MoZn₆ (No. 225)
functional: r2SCAN meta-GGA
site magnetic moment (max.): 0.15 μB
magnetisation μ_0M: 0.02 T
modulus of the electron spin polarization P(E_F): 72 %
energy of the lowest non-ferromagnetic order relative to the ferromagnetic state: 4 meV per magnetic atom